Computed values

| formula | symmetry | functional | result |
|---|---|---|---|
| alpha-HC(NH2)2SnI3 | Amm2 | r2SCAN meta-GGA | electron effective mass along the a axis 0.11 m₀; electron mass parallel to the c-axis 0.82 m₀; b-axis electron effective mass 0.88 m₀ |
| In$_2$SiClF$_5$ | I4mm, no. 107 | r2SCAN meta-GGA | V/N 18.5 A^3/atom |
| CaHg$_2$TeO$_6$ | R$\bar{3}$, no. 148 | r2SCAN meta-GGA | V$_{zz}$(O) 10.4 ×10²¹ V/m²; (V$_{xx}$ − V$_{yy}$)/V$_{zz}$ at the O site 0.71; unsigned quadrupole coupling constant (QCC) of O 6.44 MHz; highest O NQR frequency 1.79 MHz |
| Ni-Rh-Ir compound Ni$_4$Rh$_7$Ir | P$\bar{1}$, no. 2 | HSE06 hybrid DFT | calculated E$_g$ 0.00 eV |
| Pd3PtAl3Si | R3 | r2SCAN meta-GGA | product of resistivity and electron mean free path along the least favourable axis 20.4 ×10⁻¹⁶ Ω m² |
| Rh-Ir-Pt compound Rh$_3$Ir$_2$Pt$_4$ | C2/m, no. 12 | r2SCAN meta-GGA | average interband contribution to Im(ε) in the 800–2500 nm range 78 |
| Co-Pt compound CoPt$_5$ | Cmmm, no. 65 | r2SCAN meta-GGA | volume dependence of the magnetic moment, ∂ln m/∂ln V 0.73; bulk modulus 250 GPa |
| copper platinum telluride (Cu$_3$Pt$_3$Te$_8$) | R$\bar{3}$m, no. 166 | r2SCAN+rVV10 | unscreened plasma energy of the conduction electrons 2.80 eV; minimum unscreened plasma energy over polarizations 2.51 eV; energy of the lowest-lying plasmon 17.41 eV; percentage of solar radiation absorbed by an opaque slab 50 %; visible light transmission (VLT) through a 10 nm film 27 %; width of the energy range where the principal components of Re ε differ in sign 0.00 eV |
| Sr3(BO3)2 | C2/m | r2SCAN meta-GGA | calculated smallest valence-to-conduction band separation at the same k-point 4.04 eV |
| Eu$_5$(PO$_4$)$_3$Cl | P6$_3$/m, no. 176 | r2SCAN meta-GGA | effective hole mass along the crystallographic c axis 28 m₀ |
| Sr-Ag-In compound Sr$_2$AgIn$_2$ | C2/m, no. 12 | r2SCAN meta-GGA | optical reflectivity R at 450 nm 48 %; optical reflectivity R at 550 nm 59 %; optical reflectivity R at 633 nm 56 %; optical reflectivity R at 650 nm 57 % |
| niobium nickel boride (NbNi$_2$B$_2$) | Cmc2$_1$, no. 36 | r2SCAN meta-GGA | real part of the dielectric function at 633 nm 0.12; imaginary part of the relative permittivity at 633 nm 23 |
| Mg-Pd-Sn compound Mg$_5$Pd$_4$Sn | P4/mmm, no. 123 | r2SCAN meta-GGA | CIELAB lightness 89; a* value 1; b* (CIELAB color) 6; chroma in the CIE L*a*b* colour space 6 |
| titanium nickel silicide (Ti$_2$NiSi$_2$) | C2/m, no. 12 | r2SCAN meta-GGA | V$_{zz}$(Ni) 1.95 ×10²¹ V/m²; (V$_{xx}$ − V$_{yy}$)/V$_{zz}$ at the Ni site 0.43; unsigned quadrupole coupling constant (QCC) of Ni 7.64 MHz; highest Ni NQR frequency 3.94 MHz |
| actinium molybdenum oxide (AcMoO$_3$) | Imma, no. 74 | r2SCAN+U shifted to the HSE06 gap | optical absorption edge at 1 μm⁻¹ (direct transitions only) 3.30 eV; calculated offset of the absorption onset above the band gap 0.43 eV; optical absorption edge at 10 μm⁻¹ (direct transitions only) 3.56 eV; α$_{direct}$ at λ = 589 nm 0.00 per μm; maximum theoretical PV efficiency for a 0.5-micrometer-thick absorber (direct absorption only) 2.0 % |
| Ba-Sr compound Ba$_2$Sr | Immm, no. 71 | r2SCAN meta-GGA | CIELAB lightness 79; a* value 0.00; b* (CIELAB color) 8; chroma in the CIE L*a*b* colour space 8 |
| Ca₂K₂S₆U | C2/m, #12 | r2SCAN+SOC | r²SCAN bandgap including SOC 1.15 eV |
| lanthanum iridium platinum germanide (LaIrPtGe$_2$) | P4/nmm, no. 129 | r2SCAN meta-GGA | average interband contribution to Im(ε) in the 800–2500 nm range 29 |
| SrWO4 | Cmc21 | r2SCAN meta-GGA | calculated direct gap E$_g$,dir with spin-orbit coupling included 2.98 eV |
| Ba$_2$SI$_2$ | R$\bar{3}$m, no. 166 | r2SCAN+SOC | r²SCAN bandgap including SOC 2.89 eV |
| Ra2LaCu2TaO8 | P4/mmm | r2SCAN+U | heat of formation -2.67 eV per atom |
| rhodium platinum boride (RhPt$_7$B$_3$) | Cm, no. 8 | r2SCAN meta-GGA | real part of the dielectric function at 633 nm -5.3; imaginary part of the relative permittivity at 633 nm 19 |
| barium manganese tin oxide (Ba$_3$MnSn$_2$O$_9$) | P$\bar{3}$m1, no. 164 | r2SCAN+U | size of the spin moment per manganese atom with spin-orbit interaction included 2.69 Bohr magnetons |
| Fe-Co-Al compound Fe$_6$CoAl | Cmmm, no. 65 | r2SCAN meta-GGA | Fe 3d partial density of states at the Fermi level per eV per Fe atom 0.37; Co 3d partial density of states at the Fermi level per eV per Co atom 0.12; Al 3p partial density of states at the Fermi level per eV per Al atom 0.23 |
| Tc(SeO$_3$)$_2$ | P2$_1$/c, no. 14 | r2SCAN meta-GGA | magnetization M 0.00 μ_B/atom |
| SrCu4BiP2 | P4/mmm | r2SCAN meta-GGA | V/N 18.5 A^3/atom |
| Pd-Cu-Au compound Pd$_3$Cu$_4$Au | P4/mmm, no. 123 | r2SCAN meta-GGA | V/N 13.5 A^3/atom |
| neodymium tantalate | P2$_1$/c, no. 14 | r2SCAN meta-GGA | modulus of rigidity 50.2 GPa; modulus of elasticity in tension 136 GPa; Poisson coefficient 0.35; calculated density 8.13 g/cm3; bulk modulus 149 GPa; universal elastic anisotropy (A$_U$) 6.2 |
| Ca-Cu-Al compound Ca$_2$CuAl$_7$ | P$\bar{4}$m2, no. 115 | r2SCAN meta-GGA | smallest aluminum–aluminum separation d$_{min}$ 2.56 Å; shortest Cu–Al bond length 2.56 Å; shortest Ca–Al bond length 3.23 Å |
| scandium iron germanide (Sc$_6$FeGe$_2$) | P$\bar{6}$2m, no. 189 | r2SCAN meta-GGA | average interband contribution to Im(ε) in the 800–2500 nm range 35 |
| potassium magnesium hafnium sulfide (K$_2$MgHfS$_4$) | P2/m, no. 10 | HSE06 hybrid DFT | calculated smallest valence-to-conduction band separation at the same k-point 2.34 eV; calculated E$_g$ (with SOC) 2.30 eV; calculated direct gap E$_g$,dir with spin-orbit coupling included 2.30 eV |
| lanthanum actinium bismuth nitride (LaAcBiN) | P4/nmm, no. 129 | r2SCAN+rVV10 | n-type DOS effective mass 0.59 m₀; N$_C$ (300 K) 1.1e+19 per cm³; energy distance from the lowest conduction band to the next 0.00 eV; effective mass of a hole (m*$_h$) 0.48 m₀; m*$_{DOS}$,h 2.1 m₀; 300 K effective density of valence-band states N$_V$ 7.5e+19 per cm³ |